Calculated properties

Formula; Space group; Functional; Result
BaHgMnBr4; P21/m; r²SCAN+U+rVV10; "electron effective mass along an axis tilted 8 degrees from [10−1] 1.2 m_0; electron effective mass along an axis tilted 5 degrees from [101] 1.9 m_0; electron effective mass along b 4.6 m_0"
Ba2CrS4; Pnma; r²SCAN+rVV10; "electron effective mass along b 0.97 m_0; conduction-band effective mass along a 1.2 m_0; electron mass parallel to the c-axis 1.9 m_0"
Ca2ZnRhO6; P21/c; r2SCAN; "electron effective mass along an axis tilted 27 degrees from [101] 1.6 m_0; electron effective mass along b 2.7 m_0; electron effective mass along an axis tilted 9 degrees from [10−1] 3.5 m_0"
YMoN3; P21/m; r2SCAN; "electron effective mass along b 0.43 m_0; electron effective mass along an axis tilted 6 degrees from [10−1] 0.68 m_0; electron effective mass along an axis tilted 13 degrees from [101] 1.4 m_0"
BaLaMnNbO6; P1; r²SCAN+U; "electron effective mass along an axis tilted 14 degrees from [101] 1.8 m_0; electron effective mass along an axis tilted 12 degrees from [11−1] 3.6 m_0; electron effective mass m* along a direction tilted 18° from the reciprocal axis b* 8.3 m_0"
Ca2AgF6; P-1; r2SCAN; "effective mass of electrons in the [101] direction 5.1 m_0; electron effective mass along an axis tilted 11 degrees from [110] 7.3 m_0; electron effective mass along an axis tilted 16 degrees from [1−1−1] 37 m_0"
NaMn2Cr3S8; R3m; r2SCAN; "ab-plane effective electron mass 0.63 m_0; electron mass parallel to the c-axis 0.49 m_0"
C18H18S4; P21/c; r²SCAN+rVV10; "electron effective mass along b 6.5 m_0; effective electron mass at 7° to the ab-plane normal 11 m_0; effective electron mass at 7° to the a direction 17 m_0"
K6IBr3Cl2; C2/m; r²SCAN+rVV10; "effective electron mass at 2° to the ab-plane normal 0.41 m_0; electron mass transverse to that direction 0.40 m_0"
Na3CoO2; P42/mnm; r2SCAN; "ab-plane effective electron mass 1.2 m_0; electron mass parallel to the c-axis 2.0 m_0"
MgPdO3; R3c; r2SCAN; "ab-plane effective electron mass 1.2 m_0; electron mass parallel to the c-axis 2.2 m_0"
Na2HgSiS4; I-4; r²SCAN+rVV10; "ab-plane effective electron mass 0.37 m_0; electron mass parallel to the c-axis 0.38 m_0"
CsCuIF; P3m1; r²SCAN+rVV10; "ab-plane effective electron mass 0.20 m_0; electron mass parallel to the c-axis 0.75 m_0"
CeHCl5; C2/c; r²SCAN+rVV10; electron effective mass along an axis tilted 2 degrees from [101] 24 m_0
BaSr2MgSi2O8; P-3m1; r2SCAN; "ab-plane effective electron mass 0.40 m_0; electron mass parallel to the c-axis 0.51 m_0"
SrVF6; P-1; r²SCAN+U; "electron effective mass along an axis tilted 9 degrees from [10−1] 6.5 m_0; electron effective mass along an axis tilted 19 degrees from [101] 8.2 m_0; effective electron mass along a direction 11° from [010] 12 m_0"
SrFeNpO5; C2/c; r²SCAN+U; "electron effective mass in a direction tilted 2 degrees from the c axis 1.0 m_0; electron effective mass along b 6.4 m_0; me* (2° from a*) 11 m_0"
SrAl2SiO6; C2/c; r2SCAN; "electron effective mass along b 0.47 m_0; electron mass transverse to that direction 0.46 m_0"
RbGdHgS3; Cmcm; r²SCAN+rVV10; "electron mass parallel to the c-axis 0.31 m_0; conduction-band effective mass along a 0.32 m_0; electron effective mass along b 0.56 m_0"
(NH4)2VOF4·H2O; P21/c; r²SCAN+U+rVV10; electron mass parallel to the c-axis 26 m_0
SrCa2As2; P-3m1; r²SCAN+rVV10; "ab-plane effective electron mass 0.72 m_0; electron mass parallel to the c-axis 0.94 m_0"
Cs3NaZn2F8; P-3m1; r2SCAN; "ab-plane effective electron mass 0.55 m_0; electron mass parallel to the c-axis 0.52 m_0"
P2Te2O9; Cc; r2SCAN; "effective electron mass at 24° to the a direction 3.5 m_0; electron effective mass along b 5.3 m_0; electron effective mass along an axis tilted 6 degrees from [101] 6.0 m_0"
Cm6TeO12; R-3; r2SCAN; "ab-plane effective electron mass 0.59 m_0; electron mass parallel to the c-axis 0.62 m_0"